monoclinic HfO2 (P21/c), Si on Hf's site next to Si on Hf's site, net spin 0 μB at charge 0 and 1 μB at charge -1 by HISS (remark: one charge is never the lowest (negative U); one vibration describes it poorly; from an extrapolated curve; such values missed their lab check) => Huang Rhys factor (charge -1, from the geometry of charge 0) 91
OZn, Te substituting for O (Te_O), spin-polarized, total moment 0 μB at charge state +2 and 1 μB at charge state +1 by HSE06 (remark: a lower electronic state was found; one vibration describes it poorly; such values missed their lab check) => Huang Rhys factor (charge +2, from the geometry of charge +1) 35, effective phonon energy (charge +2, along the +2/+1 configuration coordinate) 35 meV, effective phonon energy (charge +1, along the +2/+1 configuration coordinate) 28 meV
alpha-Al2O3 (R-3c), interstitial Ta, net spin 1 μB at charge 0 and 2 μB at charge -1, in a metastable form at charge 0 by r2SCAN (remark: one charge is never the lowest (negative U); the spin is unsure; one vibration describes it poorly; from an extrapolated curve; such values missed their lab check) => Huang Rhys factor (charge -1, from the geometry of charge 0) 46
wurtzite BeO (P63mc), H interstitial (H_i), N↑ − N↓ equivalent to 0 μB at q = +1 and 1 μB at q = 0, higher-lying local minimum at q = +1 by DD-r²SCAN (remark: one charge is never the lowest (negative U); one vibration describes it poorly; such values missed their lab check) => Huang Rhys factor (charge +1, from the geometry of charge 0) 20, effective phonon energy (charge +1, along the +1/0 configuration coordinate) 224 meV, Huang Rhys factor (charge 0, from the geometry of charge +1) 39, effective phonon energy (charge 0, along the +1/0 configuration coordinate) 109 meV, emission width at 0 K (hole capture at charge 0) 0.81 eV
monoclinic GaInO4Zn (P2/m), complex formed by N substituting for O and Si substituting for Ga (N_O–Si_Ga), with an ordered cation distribution, O site with local environment 2 Ga + 2 Zn, mean neighbour distance 2.03 Å, net spin moment 0 μB when the charge is +2 and 1 μB when it is +1, in a metastable geometry when it is +2 by DD-r²SCAN (remark: a lower electronic state was found; one vibration describes it poorly; such values missed their lab check) => Huang Rhys factor (charge +2, from the geometry of charge +1) 29, effective phonon energy (charge +2, along the +2/+1 configuration coordinate) 44 meV, effective phonon energy (charge +1, along the +2/+1 configuration coordinate) 32 meV
bixbyite In2O3 (Ia-3), complex formed by the H interstitial and interstitial O (H_i–O_i), N↑ − N↓ equivalent to 0 μB at q = +1 and 1 μB at q = 0, higher-lying local minimum at q = +1 by HISS (remark: a lower electronic state was found; one charge is never the lowest (negative U); one vibration describes it poorly; such values missed their lab check) => Huang Rhys factor (charge +1, from the geometry of charge 0) 69, effective phonon energy (charge +1, along the +1/0 configuration coordinate) 47 meV, effective phonon energy (charge 0, along the +1/0 configuration coordinate) 36 meV
Si, complex formed by a substitutional Au dopant and interstitial Si (Au_Si–Si_i), spin-polarized, total moment 0 μB at charge state +1 and 1 μB at charge state 0 by DD-r²SCAN (remark: it has rearranged away from the named sites; one charge is never the lowest (negative U); one vibration describes it poorly; such values missed their lab check) => Huang Rhys factor (charge +1, from the geometry of charge 0) 31, effective phonon energy (charge +1, along the +1/0 configuration coordinate) 6 meV, effective phonon energy (charge 0, along the +1/0 configuration coordinate) 8 meV
AsGa, complex formed by Si substituting for As and a vacant As site (Si_As–Va_As), spin-polarized, total moment 1 μB at charge state +1 and 0 μB at charge state 0 by HSE06 (remark: one charge is never the lowest (negative U); one vibration describes it poorly; from an extrapolated curve; such values missed their lab check) => Huang Rhys factor (charge +1, from the geometry of charge 0) 76
alpha-quartz O2Si (P3221), complex formed by Al substituting for Si and the H interstitial (Al_Si–H_i), spin-polarized, total moment 0 μB at charge state 0 and 1 μB at charge state -1 by r2SCAN (remark: one charge is never the lowest (negative U); one vibration describes it poorly; from an extrapolated curve; such values missed their lab check) => Huang Rhys factor (charge -1, from the geometry of charge 0) 76
wurtzite GaN (P63mc), F on N's site next to S on N's site, net spin 0 μB at charge +3 and 1 μB at charge +2, in a metastable form at charge +3 by r2SCAN (remark: one charge is never the lowest (negative U); the pair isn't bound at some charges; one vibration describes it poorly; from an extrapolated curve; such values missed their lab check) => Huang Rhys factor (charge +2, from the geometry of charge +3) 43
ZrSiO4 (I41/amd), vacancy of Si, net spin 0 μB at charge -2 and 1 μB at charge -3, in a metastable form at charge -2 by HISS (remark: one charge is never the lowest (negative U); a lower electronic state was found; one vibration describes it poorly; such values missed their lab check) => Huang Rhys factor (charge -2, from the geometry of charge -3) 59, effective phonon energy (charge -2, along the -2/-3 configuration coordinate) 50 meV, Huang Rhys factor (charge -3, from the geometry of charge -2) 130, effective phonon energy (charge -3, along the -2/-3 configuration coordinate) 37 meV
ordered Hf0.5Zr0.5O2 (Pc), complex formed by C substituting for O and the H interstitial (C_O–H_i), at an O site coordinated by 1 Hf and 2 Zr (mean distance 2.11 Å), magnetic moment 0 μB in charge state +1 and 1 μB in charge state 0 by HSE06 (remark: a lower electronic state was found; one charge is never the lowest (negative U); one vibration describes it poorly; such values missed their lab check) => Huang Rhys factor (charge +1, from the geometry of charge 0) 38, effective phonon energy (charge +1, along the +1/0 configuration coordinate) 67 meV, effective phonon energy (charge 0, along the +1/0 configuration coordinate) 37 meV
monoclinic ZrO2 (P21/c), Au on Zr's site, net spin 0 μB at charge +1 and 1 μB at charge 0 by DD-r²SCAN (remark: one charge is never the lowest (negative U); one vibration describes it poorly; from an extrapolated curve; such values missed their lab check) => Huang Rhys factor (charge +1, from the geometry of charge 0) 40
hexagonal La2O3 (P-3m1), Sn on La's site, net spin 0 μB at charge +1 and 1 μB at charge 0, in a metastable form at charge 0 by HISS (remark: one charge is never the lowest (negative U); one vibration describes it poorly; from an extrapolated curve; such values missed their lab check) => Huang Rhys factor (charge 0, from the geometry of charge +1) 94
ZnTe (F-43m), vacancy of Zn, net spin 0 μB at charge 0 and 1 μB at charge -1 by r2SCAN (remark: the spin is unsure; one vibration describes it poorly; one charge would lose its carrier to a band; from an extrapolated curve; such values missed their lab check) => Huang Rhys factor (charge 0, from the geometry of charge -1) 44
β-N4Si3, complex formed by C substituting for Si and Ge substituting for Si (C_Si–Ge_Si), N↑ − N↓ equivalent to 0 μB at q = -2 and 1 μB at q = -3, higher-lying local minimum at q = -2 by HISS (remark: one charge is never the lowest (negative U); one vibration describes it poorly; such values missed their lab check) => Huang Rhys factor (charge -2, from the geometry of charge -3) 28, effective phonon energy (charge -2, along the -2/-3 configuration coordinate) 62 meV, effective phonon energy (charge -3, along the -2/-3 configuration coordinate) 55 meV, emission width at 0 K (hole capture at charge -3) 0.41 eV
4H-CSi (P63mc), complex formed by O substituting for C and the H interstitial (O_C–H_i), C site with quasi-cubic stacking, spin magnetic moments of 1 μB in the 0 charge state and 0 μB in the -1 charge state, with the 0 state in a metastable atomic configuration by r2SCAN (remark: one vibration describes it poorly; one charge would lose its carrier to a band; such values missed their lab check) => Huang Rhys factor (charge 0, from the geometry of charge -1) 29, effective phonon energy (charge 0, along the 0/-1 configuration coordinate) 48 meV, effective phonon energy (charge -1, along the 0/-1 configuration coordinate) 49 meV, emission width at 0 K (hole capture at charge -1) 0.42 eV
argutite (GeO2), N substituting for O (N_O), spin-polarized, total moment 0 μB at charge state +3 and 1 μB at charge state +2 by DD-r²SCAN (remark: it has rearranged away from the named sites; one charge is never the lowest (negative U); the same atoms are lower as another defect; a lower electronic state was found; one vibration describes it poorly; such values missed their lab check) => Huang Rhys factor (charge +3, from the geometry of charge +2) 41, effective phonon energy (charge +3, along the +3/+2 configuration coordinate) 52 meV, effective phonon energy (charge +2, along the +3/+2 configuration coordinate) 43 meV
GaSb, vacant Sb site (Va_Sb), spin-polarized, total moment 0 μB at charge state +1 and 1 μB at charge state 0 by r2SCAN (remark: one charge is never the lowest (negative U); one vibration describes it poorly; such values missed their lab check) => Huang Rhys factor (charge +1, from the geometry of charge 0) 33, effective phonon energy (charge +1, along the +1/0 configuration coordinate) 9 meV, Huang Rhys factor (charge 0, from the geometry of charge +1) 35, effective phonon energy (charge 0, along the +1/0 configuration coordinate) 9 meV
Ge, complex formed by a substitutional Bi dopant and a substitutional P dopant (Bi_Ge–P_Ge), spin-polarized, total moment 1 μB at charge state +1 and 0 μB at charge state 0 by HSE06 (remark: one charge is never the lowest (negative U); it has rearranged away from the named sites; one vibration describes it poorly; from an extrapolated curve; such values missed their lab check) => Huang Rhys factor (charge +1, from the geometry of charge 0) 44, Huang Rhys factor (charge 0, from the geometry of charge +1) 29